Computed values

crystal	space group	system	functional	remark	surface energy [J/m2]
CaAg(0 1 0) slab	Cmcm, No. 63	-	r2SCAN+rVV10	-	0.66
Ag2SiSeS2(1 0 0) slab	Cmc21, No. 36	-	r2SCAN+rVV10	-	0.29
Ba2RhCu(0001) slab	P63/mmc, No. 194	-	r2SCAN+rVV10	-	0.31
In4As3P	P-43m	(331) surface	r2SCAN+rVV10	may be polar	0.89
NaMnCl4	C2/c	(11-3) surface	r2SCAN+rVV10	-	0.24
AlSiCN(1 3 0) slab	Pmn21, No. 31	-	r2SCAN+rVV10	-	2.77
Ag2ZnSiTe4(1 1 0) slab	I-4, No. 82	-	r2SCAN	-	0.42
WSeCl3(0 0 1) slab	C2/m, No. 12	-	r2SCAN	-	0.03